First-principles data

Task: estimate the DFT (r2SCAN) result for In2BaO4 (space group #11).
Answer: number of electrons in occupied 5p states per Ba atom 5.9, normalized first moment of the occupied Ba 5p projected density of states about the VBM -10.53 eV, number of electrons in occupied 5s states per In atom 0.6, normalized first moment of the occupied In 5s projected density of states about the VBM -4.30 eV, number of electrons in occupied 5p states per In atom 0.7 and normalized first moment of the occupied In 5p projected density of states about the VBM -2.53 eV

Task: estimate the DFT (r2SCAN) result for Ti2Zn3Ga3 (space group Pmmm).
Answer: interband imaginary permittivity ε″ at 3 eV 14 and interband imaginary permittivity ε″ at 5 eV 17

Q: What does DFT (r2SCAN) give for RbNaMoO4 (space group P21/m)?
A: The atomic volume is 19 Å^3/atom.

Task: estimate the DFT (r2SCAN) result for TaTi3Sc2N6 (space group #12).
Answer: T_lum (film thickness 10 nm) 71 %, width of the hyperbolic frequency range 0.00 eV and avg. Im ε_inter for λ from 800 to 2500 nm 39